Y₅Si₂Bi₂ (Cmce) / r2SCAN+rVV10 / current spin polarization (I_maj − I_min)/(I_maj + I_min): 0.00 % / rms Fermi velocity: 2.50 10⁵ m/s / smallest principal value of the plasma frequency tensor: 1.20 eV / product of bulk resistivity and electron mean free path: 38.7 10⁻¹⁶ Ω m² / best-axis resistivity scaling figure of merit ρ0 × λ: 31.4 10⁻¹⁶ Ω m² / product of bulk resistivity and mean free path along the least favourable axis: 71.7 10⁻¹⁶ Ω m²